r2SCAN+rVV10 gives Cu2BeTiS4 in P-42m a volume of 17 Å^3/atom. r2SCAN meta-GGA gives LaPt3Cu2 in P6/mmm a ρ of 13.59 g/cm^3, an E_coh of 5.54 eV atom⁻¹ and a density of states at the Fermi energy of 0.431 per eV per atom.